Calculations on a random distribution of F on the Cu sublattice of Cu (copper) (space group Fm-3m, #225) (c = 12.0/100 per lattice site) with r2SCAN on PBEsol geometries (remark: the lattice partly rebuilt itself on relaxing) yield an approximate relative contribution of copper to the PDOS at EF of 96 % and an approximate relative contribution of fluorine to the PDOS at EF of 4 %.
With GGA-PBEsol, we obtain for the band of the O-H stretch of hydrogen-bonded OH bonded to two Hf (the higher in wavenumber of 2 such; one mode per cell) at the reacting site before the step O-H* + O-MoO2Cl* → (O)2MoO2* + HCl (earlier: MoO2Cl2 binds at O-H and loses Cl as HCl) on HfO2(-111) (monoclinic, hydroxylated, terminal OH 2.3/nm², bridging OH 2.3/nm²) (cell area 1.3 nm²) (remark: such values missed their lab check in r2SCAN+rVV10; other bonds also changed, which the equation doesn't show) a harmonic vibrational frequency of 3496 1/cm.
With HSE06, we obtain for Ru on Al's site in Ga3AlP4 (space group P-43m) (an ordered alloy) a most positive stable charge of 1 e and a lowest charge state that is stable of -2 e.
With r²SCAN, we obtain for interstitial Be diffusion in NiSi (nickel monosilicide) (space group Pnma, #62) (short axis b, intermediate axis a, long axis c) (remark: not checked against measurements) a migration energy along [010] of 1.64 eV, a migration barrier within the (100) plane of 1.81 eV, a 3D migration barrier of 1.84 eV and a solution energy at the highest saddle point, relative to bulk Be of 2.68 eV.